{"formula": "D022 VPt3", "sg": "I4/mmm", "xc": "PBEsol", "density of states within about 0.2 eV of the Fermi level [states/eV per atom]": 0.936, "mean Fermi velocity [10⁵ m/s]": 3.065, "spin polarisation near the Fermi level [%]": 26.40, "largest spin moment on one atom [μB]": 0.502, "magnetocrystalline anisotropy (positive for an easy axis) [meV/atom]": 0.017, "magnetocrystalline anisotropy per volume (positive for an easy axis) [MJ/m³]": 0.188, "experimental value": "VPt3 (phase not stated): ordered moment = 1 μB (for V, 1.7 K, atomically ordered)"}
{"formula": "Cu1 Pt1 Sr1 Zn1", "sg": "R3m", "xc": "PBEsol", "density of states within about 0.2 eV of the Fermi level [states/eV per atom]": 0.361, "mean Fermi velocity [10⁵ m/s]": 6.156, "shear modulus (Hill average) [GPa]": 28.13, "Young's modulus (Hill average) [GPa]": 73.69, "elastic constant C11 [GPa]": 145.6, "elastic constant C12 [GPa]": 67.01}
{"formula": "Ag1 Ba6 Mg1", "sg": "I4/mmm", "xc": "HSE06", "density of states within about 0.2 eV of the Fermi level [states/eV per atom]": 1.148, "shear modulus (Hill average) [GPa]": 7.69, "Young's modulus (Hill average) [GPa]": 18.71, "elastic constant C11 [GPa]": 19.55, "elastic constant C12 [GPa]": 7.64, "elastic constant C13 [GPa]": 6.88}
{"formula": "fluorite AmO₂", "xc": "AM05+U", "remark": "doubtful", "density of states within about 0.2 eV of the Fermi level [states/eV per atom]": 0.545, "mean Fermi velocity [10⁵ m/s]": 3.199, "spin polarisation near the Fermi level [%]": 100}
{"formula": "CoCu8", "sg": "I4/mmm", "xc": "PBEsol", "density of states within about 0.2 eV of the Fermi level [states/eV per atom]": 0.713, "spin polarisation near the Fermi level [%]": -56.62, "largest spin moment on one atom [μB]": 1.077}
{"formula": "TaMoCr2C2", "sg": "Pm", "xc": "r2SCAN", "density of states within about 0.2 eV of the Fermi level [states/eV per atom]": 0.741, "shear modulus (Hill average) [GPa]": 143.2, "Young's modulus (Hill average) [GPa]": 368.0, "Poisson's ratio (Hill average)": 0.285, "longitudinal speed of sound in a polycrystal [km/s]": 6.975, "transverse speed of sound in a polycrystal [km/s]": 3.823}
{"formula": "Be4 Ge1 Ru1", "sg": "F-43m", "xc": "optPBE-vdW", "density of states within about 0.2 eV of the Fermi level [states/eV per atom]": 0.143, "shear modulus (Hill average) [GPa]": 66.34, "Young's modulus (Hill average) [GPa]": 174.3, "elastic constant C11 [GPa]": 318.3, "elastic constant C12 [GPa]": 74.71, "elastic constant C44 [GPa]": 43.08}
{"formula": "Cu", "xc": "LDA", "density of states within about 0.2 eV of the Fermi level [states/eV per atom]": 0.287, "mean Fermi velocity [10⁵ m/s]": 11.19}
{"formula": "As1 Bi2 Se2", "sg": "C2/m", "case": "at the lattice parameters of Sb₂AsSe₂", "xc": "r2SCAN", "density of states within about 0.2 eV of the Fermi level [states/eV per atom]": 0.031}
{"formula": "P1 Sb3 Ti1", "sg": "Pm", "xc": "PBEsol", "density of states within about 0.2 eV of the Fermi level [states/eV per atom]": 0.657}
{"formula": "Hf2 Ni3 Pt3", "sg": "Pmmm", "xc": "r2SCAN", "density of states within about 0.2 eV of the Fermi level [states/eV per atom]": 0.184}
{"formula": "Al1 Co4 Ge1 Mn2", "sg": "P4/mmm", "xc": "PBEsol", "density of states within about 0.2 eV of the Fermi level [states/eV per atom]": 0.402, "spin polarisation near the Fermi level [%]": 94.50, "largest spin moment on one atom [μB]": 2.720}